Simulation summary

r2SCAN+rVV10 predicts that GeAs4Te7 (P-3m1) has a 4p orbital population per As atom (occupied states) of 3.0, a barycentre of the filled part of the As 4p band referenced to the valence band edge E$_v$ of -4.27 eV, a 5s orbital population per Te atom (occupied states) of 1.9, a barycentre of the filled part of the Te 5s band referenced to the valence band edge E$_v$ of -11.29 eV, a 5p orbital population per Te atom (occupied states) of 4.1 and a barycentre of the filled part of the Te 5p band referenced to the valence band edge E$_v$ of -2.92 eV.
r2SCAN predicts that Yb3TaO6 (C2/m) has a V/N of 13.2 A^3/atom.